Simulation summary

compound; theory; remark; thermochemical reaction threshold ΔE(0 K) [eV]
the gas-phase dissociative electron attachment e⁻ + pyridine → C5H4N⁻ (SMILES [c]1ccncc1) + H; ωB97M-V//ωB97X-D3(BJ); not checked against measurements; 3.30
gas-phase electron-impact dissociative ionization CCl2I2 + e⁻ → Cl⁺ + CClI2 + 2e⁻; ωB97M-V//ωB97X-D3(BJ); -; 15.86